PtCu2Zn4 in No. 139
functional: r2SCAN
mean Bader basin volume (Pt): 19.4 Å³
mean Bader basin volume (Cu): 13.9 Å³
mean Bader basin volume (Zn): 13.6 Å³

LaNi9Ge2 in I41/amd
functional: r2SCAN
mean Bader basin volume (La): 19.2 Å³
mean Bader basin volume (Ni): 12.0 Å³
mean Bader basin volume (Ge): 13.0 Å³

C18H22CuN4O8 in No. 2
functional: r2SCAN+rVV10
mean Bader basin volume (N): 11.8 Å³
mean Bader basin volume (H): 5.0 Å³
mean Bader basin volume (Cu): 10.8 Å³
mean Bader basin volume (C): 8.3 Å³
mean Bader basin volume (O): 16.7 Å³

NaScB2O5 in No. 14
functional: r2SCAN
mean Bader basin volume (Na): 8.7 Å³
mean Bader basin volume (Sc): 8.4 Å³
mean Bader basin volume (B): 1.5 Å³
mean Bader basin volume (O): 15.7 Å³

Sc2Ir3Si5 in Ibam
functional: r2SCAN
mean Bader basin volume (Sc): 11.2 Å³
mean Bader basin volume (Ir): 25.0 Å³
mean Bader basin volume (Si): 12.0 Å³

Sc2ZrRh3Ge3 in No. 38
functional: r2SCAN
mean Bader basin volume (Sc): 10.7 Å³
mean Bader basin volume (Zr): 13.9 Å³
mean Bader basin volume (Rh): 19.5 Å³
mean Bader basin volume (Ge): 18.2 Å³

Ba2YNbO6 in No. 87
functional: r2SCAN
mean Bader basin volume (Ba): 22.9 Å³
mean Bader basin volume (Y): 11.9 Å³
mean Bader basin volume (Nb): 8.8 Å³
mean Bader basin volume (O): 14.1 Å³

CuZn11Mo12O48 in No. 1
functional: r2SCAN+U
mean Bader basin volume (Cu): 11.0 Å³
mean Bader basin volume (Zn): 9.1 Å³
mean Bader basin volume (Mo): 11.0 Å³
mean Bader basin volume (O): 16.2 Å³

Sr2AgGa4Sn3 in No. 115
functional: r2SCAN
mean Bader basin volume (Sr): 21.2 Å³
mean Bader basin volume (Ag): 25.7 Å³
mean Bader basin volume (Ga): 22.6 Å³
mean Bader basin volume (Sn): 30.5 Å³

Ca2YAu6 in No. 12
functional: r2SCAN
mean Bader basin volume (Ca): 12.5 Å³
mean Bader basin volume (Y): 14.4 Å³
mean Bader basin volume (Au): 25.2 Å³

LaBiS3 in No. 11
functional: r2SCAN+rVV10
mean Bader basin volume (La): 20.7 Å³
mean Bader basin volume (Bi): 21.8 Å³
mean Bader basin volume (S): 27.1 Å³

CaLaY2Ru in P4/mmm
functional: r2SCAN
mean Bader basin volume (Ca): 22.7 Å³
mean Bader basin volume (La): 33.1 Å³
mean Bader basin volume (Y): 33.5 Å³
mean Bader basin volume (Ru): 45.2 Å³

Ta6PtSb in Pm-3
functional: r2SCAN
mean Bader basin volume (Ta): 16.3 Å³
mean Bader basin volume (Pt): 22.9 Å³
mean Bader basin volume (Sb): 22.1 Å³

Cs2SiH5F in No. 107
functional: r2SCAN
mean Bader basin volume (Cs): 36.5 Å³
mean Bader basin volume (Si): 4.1 Å³
mean Bader basin volume (H): 12.0 Å³
mean Bader basin volume (F): 15.6 Å³

LaSc2Pd4Zn in No. 166
functional: r2SCAN
mean Bader basin volume (La): 23.6 Å³
mean Bader basin volume (Sc): 11.1 Å³
mean Bader basin volume (Pd): 24.4 Å³
mean Bader basin volume (Zn): 13.0 Å³

Cu2MgSn3S8 in R-3m
functional: r2SCAN
mean Bader basin volume (Cu): 14.6 Å³
mean Bader basin volume (Mg): 5.5 Å³
mean Bader basin volume (Sn): 14.7 Å³
mean Bader basin volume (S): 25.7 Å³

Dy6Co2Ga in No. 71
functional: r2SCAN
mean Bader basin volume (Dy): 22.2 Å³
mean Bader basin volume (Co): 23.8 Å³
mean Bader basin volume (Ga): 34.4 Å³

Ba2EuCu3O7 in Pmmm
functional: r2SCAN
mean Bader basin volume (Ba): 21.8 Å³
mean Bader basin volume (Eu): 14.2 Å³
mean Bader basin volume (Cu): 10.5 Å³
mean Bader basin volume (O): 12.1 Å³

FeCoPt in P63/mmc
functional: r2SCAN
mean Bader basin volume (Fe): 10.1 Å³
mean Bader basin volume (Co): 10.8 Å³
mean Bader basin volume (Pt): 17.7 Å³

CoCr3(PO4)6 in No. 1
functional: r2SCAN+U
mean Bader basin volume (Co): 7.2 Å³
mean Bader basin volume (Cr): 6.4 Å³
mean Bader basin volume (P): 2.8 Å³
mean Bader basin volume (O): 15.1 Å³

delafossite AgFeO2 in No. 166
functional: r2SCAN+U
mean Bader basin volume (Ag): 18.4 Å³
mean Bader basin volume (Fe): 7.6 Å³
mean Bader basin volume (O): 12.0 Å³

Sc3CoRu2Ga3 in No. 189
functional: r2SCAN
mean Bader basin volume (Sc): 10.5 Å³
mean Bader basin volume (Co): 15.9 Å³
mean Bader basin volume (Ru): 23.2 Å³
mean Bader basin volume (Ga): 16.8 Å³

Ba3Ag4Al4 in No. 217
functional: r2SCAN
mean Bader basin volume (Ba): 29.2 Å³
mean Bader basin volume (Ag): 33.0 Å³
mean Bader basin volume (Al): 17.0 Å³

BaPdInGe2 in No. 107
functional: r2SCAN
mean Bader basin volume (Ba): 26.2 Å³
mean Bader basin volume (Pd): 22.6 Å³
mean Bader basin volume (In): 24.4 Å³
mean Bader basin volume (Ge): 22.6 Å³